Simulation summary

Calculations on HfSnO4 (Cmmm, #65) (-3% equibiaxial strain in (001)) with PET-OMAD-S (machine-learned potential) yield an energy relative to the unstrained cell of 23.78 meV/atom and a mean in-plane stress, positive in tension of -10.62 GPa.
Calculations on Ga4AlP3As2 (R3m, #160) (+3% (10-10) biaxial strain, out-of-plane dimension fixed) with MACE-MPA-0+D3(BJ) (machine-learned potential) yield an energy relative to the unstrained cell of 22.50 meV/atom and a mean in-plane stress, positive in tension of 5.292 GPa.
With r2SCAN meta-GGA, we obtain for Ca2SSe (R-3m, #166) (-1.5% equibiaxial strain in (0001)) an energy relative to the unstrained cell of 4.080 meV/atom and a mean in-plane stress, positive in tension of -1.730 GPa.
With DFT (PBEsol), we obtain for Cu4ZrS4 (I-42m, #121) (-1.6% equibiaxial strain in (110)) an energy relative to the unstrained cell of 4.680 meV/atom and a mean in-plane stress, positive in tension of -2.701 GPa.
With MS1, we obtain for Cd2SSe (R3m, #160) (+3% equibiaxial strain in (0001)) an energy relative to the unstrained cell of 12.44 meV/atom and a mean in-plane stress, positive in tension of 2.560 GPa.
Calculations on L12 Mn3Ge (uniaxial strain ∥ [001]: -1.2%) with LAK (remark: doubtful) yield an energy relative to the unstrained cell of 0.066 meV/atom and a uniaxial stress, positive in tension of -0.207 GPa.
With vdW-DF3-opt1, we obtain for MgHgTe2 (P-4m2) (-0.5% biaxial strain in the (001) plane) an energy relative to the unstrained cell of 0.189 meV/atom and a mean in-plane stress, positive in tension of -0.179 GPa.
Calculations on TiSnPtS6 (P3m1, #156) (shear strain of +3.6% between the [1-100] and [11-20] directions) with optB88-vdW (remark: doubtful: the cells may differ in a second way, such as a distortion that only some of them made, so their differences needn't come from the stated change) yield an energy relative to the unstrained cell of 4.396 meV/atom.
Calculations on inverse perovskite Sr3SnO (+2.4% (001) biaxial strain, out-of-plane dimension fixed) with N12 yield an energy relative to the unstrained cell of 9.193 meV/atom and a mean in-plane stress, positive in tension of 2.396 GPa.
Calculations on Y2ScInN4 (P4mm, #99) (+1% equibiaxial strain in (001)) with PET-MAD-S 1.6 (machine-learned potential) yield an energy relative to the unstrained cell of 2.645 meV/atom and a mean in-plane stress, positive in tension of 3.080 GPa.
Calculations on rhombohedral Al4C3 (+1% equibiaxial strain in (10-10)) with DFT (PBEsol) yield an energy relative to the unstrained cell of 2.479 meV/atom and a mean in-plane stress, positive in tension of 3.449 GPa.
With DFT (PBEsol), we obtain for LaScTa2O8 (C2) (-2% biaxial strain in the (100) plane) an energy relative to the unstrained cell of 9.735 meV/atom and a mean in-plane stress, positive in tension of -6.588 GPa.
With DFT-LDA, we obtain for AlGaN2 (R3m, #160) (+1.6% (0001) biaxial strain, out-of-plane dimension fixed) an energy relative to the unstrained cell of 8.188 meV/atom and a mean in-plane stress, positive in tension of 7.914 GPa.
With DFT-LDA, we obtain for Pb3S2Se (C2/c) (-2.4% biaxial strain in the (001) plane, other dimensions held) an energy relative to the unstrained cell of 12.57 meV/atom and a mean in-plane stress, positive in tension of -3.509 GPa.
Calculations on AlBN2 (P-4m2, #115) (uniaxial strain ∥ [100]: -4.5%) with r2SCAN meta-GGA yield an energy relative to the unstrained cell of 31.62 meV/atom and a uniaxial stress, positive in tension of -28.81 GPa.
Calculations on In2BP3 (I-4m2, #119) (-1.5% equibiaxial strain in (001)) with DFT (PBEsol) yield an energy relative to the unstrained cell of 3.859 meV/atom and a mean in-plane stress, positive in tension of -2.013 GPa.